DFT results

delta-Pd₂Al₃ by GGA-PBEsol => density of states within about 0.2 eV of the Fermi energy 0.231 states/eV per atom
HfSnSe₂Te₂ (No. 156) by r²SCAN => density of states within about 0.2 eV of the Fermi energy 0.141 states/eV per atom
Y₂PdAg (No. 225) by r²SCAN => density of states within about 0.2 eV of the Fermi energy 0.666 states/eV per atom, average Fermi velocity 5.744 10⁵ m/s, Voigt–Reuss–Hill shear modulus 29.30 GPa, Young's modulus (Voigt–Reuss–Hill average) 78.77 GPa, C11 123.0 GPa, C12 64.77 GPa
Pd7Zn (Fm-3m) by HSE => density of states within about 0.2 eV of the Fermi energy 1.054 states/eV per atom
W7Cu (C2/m) by AM05 => density of states within about 0.2 eV of the Fermi energy 0.495 states/eV per atom
Mg2ScAu (P4mm) by r²SCAN => density of states within about 0.2 eV of the Fermi energy 0.413 states/eV per atom, direction-averaged ωp 4.793 eV, unscreened plasma energy in the basal plane 4.776 eV, ωp ∥ c 4.829 eV, directionally averaged resistivity–mean free path product 14.25 10⁻¹⁶ Ω m², in-plane ρλ product 14.58 10⁻¹⁶ Ω m²
ZrTi₃O₂S₂ (No. 156) by HSE12s => density of states within about 0.2 eV of the Fermi energy 0.527 states/eV per atom
Hf2NbAlC4 (Pmmm), on the lattice of Hf2ZrAlC4 by r²SCAN => density of states within about 0.2 eV of the Fermi energy 0.133 states/eV per atom